| formula | space group | case | method | result |
|---|---|---|---|---|
| shcherbinaite (V2O5) | - | carriers: holes | a thermal average over PBEsol's bands (fitted to HSE06's) | hole conductivity effective mass (HSE06 bands) 2.546 m_e |
| ZrW2N4 (zirconium tungsten nitride) | No. 164 | - | r²SCAN | volume 12 Å³/atom |
| Mn2Fe2AsSe2 | No. 11 | double counting: fixed, bands: r2scan, kelvin: 600 | r²SCAN+DMFT at 600 K with a fixed double counting | change in resistivity ρ on lowering the assumed scattering rate from Γ to Γ/10 2 %; paramagnetic PF (DMFT, 600 K) 1.2 μW/(cm K²); κe(600 K) from paramagnetic DMFT 2.9 W m-1 K-1 |
| Sc2CuSi3 (scandium copper silicide) | No. 187 | - | r²SCAN | volume 16 Å³/atom |
| NiAs-type NiTe | No. 194 | - | r²SCAN+rVV10 | shear modulus G 36 GPa; modulus of elasticity in tension 98 GPa |
| Mg2Rh2B | Cmce | - | phonons alone in r²SCAN, at 300 K | electron λ_mfp (300 K, r2SCAN) 28.3 nm |
| Mg-Ir-Ag compound Mg2IrAg | No. 216 | - | r²SCAN | net magnetic moment μ 0.0 Bohr magnetons per atom |
| Sc5Sb4Se | No. 87 | - | r²SCAN | volume 24 Å³/atom |